HSE06 hybrid DFT predicts that an O vacancy near the interface of amorphous ZrO2 on amorphous Al2O3 (1.9 Å into the amorphous Al2O3 from interface 1) (remark: one site in one model; the glass itself may hold the carrier; includes a wider rearrangement of the stack; a lower structure may be missing; this method missed its lab check) has an Et − Ev (+2/0), a-ZrO2 of 4.50 eV.